Simulation summary

A silicon–vacancy defect pair (SiAl–VAl) in wurtzite AlN [P6₃mc, #186] (q = 0, point group C1) was studied in HSE06 at r2SCAN's lattice, where its minimum Si-N bond distance at the defect site equals 1.688 Å. Within rev-vdW-DF2, a parallel bilayer of MgCl2 on GaS sliding from AbbA BcA to AbbA CaB stacking (sites lettered from the bottom, anions in capitals, strained to a common lattice) (remark: not checked against measurements; this method probably binds layers somewhat too strongly) is found to have an interlayer binding energy (in AbbA CaB stacking) of 13.59 meV/Å², a sliding barrier out of AbbA CaB stacking of 10.55 meV per unit cell, a sliding barrier per area (out of AbbA CaB stacking) of 0.934 meV/Å² and a ΔE_slide from AbbA BcA stacking of 10.32 meV per unit cell. Within HISS, an interfacial As dangling bond (two Ga and one As back-bond) in Al₂O₃ on As-terminated GaAs(001) (1.6 Å into the GaAs from interface 2, the lower As-terminated (001) face of GaAs against Al2O3, total charge 0, reaction: As-H → H in one of that atom's back bonds) (remark: one path at one site in one model; the bonds that change differ from those named; the reactants have a lower arrangement; not checked against measurements) is found to have an energy of the initial state relative to the neutral passivated site alone of 0.27 eV. Within r2SCAN with semicore states, an In atom (bonded to 5 O at 2.03 to 2.30 Å) in amorphous indium gallium zinc oxide with an atomic ratio of In:Ga:Zn = 10:1:1 (defect-free quenched configuration #7) (remark: such values missed their lab check, which had only other elements; a learned potential made the glass) is found to have a ¹¹⁵In quadrupolar coupling constant C_Q of 327 MHz. Sn_3/TiC(100) (clean surface) (most stable configuration found, no reaction with the surface) was studied in r2SCAN+rVV10 (remark: this method missed its lab check), where its average adatom–adatom binding energy per atom of the cluster, isolated-adatom reference (positive = attractive) equals 0.86 eV, its E_detach (one atom to an isolated adatom) equals 1.22 eV and its average binding energy per atom of the supported cluster, free-atom reference (positive = bound) equals 3.72 eV. An yttrium–oxygen defect pair (Y_Al–Oᵢ) in corundum (Al₂O₃) (charge +1, spin 1/2, about C1 symmetry, nucleus: Y with 10 O at 2.02 to 3.05 Å, part of the defect, 2.45 Å from the atom with the most spin) was studied in PBEsol on HSE06 geometries, where its net spin within the atom's Voronoi cell equals -0.003 electrons. Within LAK ΔSCF on r2SCAN geometries, an O atom (neighbours Zn at 1.91 Å (which has 4 O), In at 2.08 Å (6 O), In at 2.13 Å (6 O)) in amorphous In-Zn-O with In:Zn = 1:5 (defect-free quenched configuration #5) (remark: not checked against measurements; a learned potential made the glass) is found to have an O 1s XPS binding energy shift vs. the mean over O atoms in the defect-free film of -0.48 eV. Ni at the Σ9 symmetric tilt GB in bcc W with boundary plane (114) and tilt axis [11̄0] (substituted for W, areal solute concentration 1.17 atoms/nm²) was studied in PBEsol + spin-orbit coupling + Landauer transport (remark: the same calculation in r2SCAN missed its lab check on pure metals' clean boundaries; the functionals differ widely on the added resistance; may not be converged), where its change in specific resistance relative to the clean grain boundary equals -0.040 fΩ m², its RA product equals 1.56 fΩ m², its 1 − T̄ (T̄ = mean electron transmission probability) equals 55.8 % and its Landauer conductance per unit area equals 0.3572 ×10¹⁵ S/m². A Zn atom (bonded to 4 O; 3.18 Å from the defect) at an O vacancy holding one H (charge -1; as H on metal; the missing O was bonded to 3 In and 1 Ga; nearest metals In at 2.0 Å, Ga at 2.1 Å, In at 2.2 Å, In at 2.2 Å and Zn at 3.3 Å) in amorphous indium gallium zinc oxide with an atomic ratio of In:Ga:Zn = 3:1:2 was studied in HSE06 on r2SCAN geometries (remark: such values missed their lab check; a learned potential made the glass; it may ionize in a larger cell; metals trap two of the electrons, and in HSE06 such forms are almost never as stable as charge +1), where its ⁶⁷Zn NQCC (C_Q) equals 13.9 MHz. a bilayer of α-In2Se3-type Al2Te3 (fourfold side down) on α-In2Se3-type Al2Te3 (fourfold side up) midway between AcBbA BaAcB and AcBbA CbBaC stacking (sites lettered from the bottom, anions in capitals) was studied in DFT (LDA) (remark: not checked against measurements), where its energy relative to AcBbA BaAcB stacking equals 17.48 meV per unit cell and its interlayer spacing d (between the facing atomic planes) equals 3.528 Å. O-site N near the a-HfO₂/a-InGa₃Zn₂O₈ interface (site with 2 Ga and 1 In neighbors in amorphous InGa₃Zn₂O₈, 2.3 Å away from interface 1) was studied in HISS (remark: one site in one model; shallow levels aren't counted; includes a wider rearrangement of the stack; a more oxidized form may be more stable; its depth differs with its charge), where its q(E_F = E_VBM), a-InGa₃Zn₂O₈ equals 5 e and its thermodynamically stable charge state for E_F at the a-InGa₃Zn₂O₈ CBM equals -1 e. The band of the antisymmetric La-O stretch of O bonded to three La and Si (2 modes per cell) at the reacting site after the step SiMe3(NMe2) → SiMe3* + NMe2* on hexagonal-phase La₂O₃(0001), bare (A_cell = 1.2 nm²) was studied in DFT-PBEsol (remark: the product may have lower forms), where its ⟨d⟩ of the stretching bonds equals 2.633 Å. Within r2SCAN on r2SCAN+rVV10 geometries, a Cl atom (bonded to Mo, and to Y of the surface; Cl-Mo 2.67 Å, Cl-surface Y 2.77 Å) of intact adsorbed MoO2Cl2 on pristine bixbyite-type Y₂O₃(111) (adsorbate coverage of 0.52 per nm²) (remark: partly dissociated, with a bond stretched by over 18%; at best metastable, as a reacted form is lower) is found to have a ground-state Bader charge of Cl of -0.73 e, a final-state partial charge on Cl from Bader analysis, including the charge of the core hole of 0.01 e and a Bader electrons gained by the adsorbate upon core-hole creation (overestimates the charge transfer) of 0.18. A phosphorus–oxygen defect pair (P_Ge–Oᵢ) in zinc-blende Si₀.₅Ge₀.₅ [F4̄3m, #216] (an ordered alloy, charge -1, C2v symmetry, atom: the defect's P, with 4 Si and 1 O as neighbours) was studied in DFT-r2SCAN, where its Einstein frequency along the stiffest axis (all other atoms fixed) equals 358 cm^-1, its single-atom vibrational frequency along the axis of intermediate stiffness with all other atoms frozen equals 344 cm^-1 and its ν̃_E (softest axis, all other atoms fixed) equals 280 cm^-1. gaseous BH3(py) (name: trihydrido(pyridine)boron) was studied in G0W0@ωB97X-D3(BJ)//ωB97X-D3(BJ), where its binding energy of the occupied level numbered 7 from the HOMO, degenerate sets counted once equals 14.4 eV, its binding energy of the occupied level numbered 8 from the HOMO, degenerate sets counted once equals 15.0 eV, its binding energy of the occupied level numbered 9 from the HOMO, degenerate sets counted once equals 15.9 eV, its binding energy of the occupied level numbered 10 from the HOMO, degenerate sets counted once equals 16.8 eV, its binding energy of the occupied level numbered 11 from the HOMO, degenerate sets counted once equals 17.1 eV and its binding energy of the occupied level numbered 12 from the HOMO, degenerate sets counted once equals 17.3 eV. A free-standing 0.58 nm diameter [2-1-10] nanowire of Pd-Al compound Pd₂Al₃ [P3̄m1, #164] (modeled as a periodic Al₄Pd₃ cell of 7 atoms) was studied in PBEsol on rescaled r2SCAN geometries (remark: not checked against measurements), where its E − E_bulk per atom (0 K, μ of excess atoms set to that of metallic Pd) equals 1.159 eV per atom and its 0 K surface excess energy per nominal area with a metallic Pd reservoir for off-stoichiometric atoms equals 1.70 J/m^2.